{"compound": "Sb/Ir(100), single adatom at a close-packed step", "method": "r2SCAN+rVV10", "distance to the nearest Ir atom at the step's foot [Å]": 2.71, "Bader charge at the step's foot [e]": 0.59, "magnitude of the Hirshfeld-partitioned spin moment at the step foot [μB]": 0.00}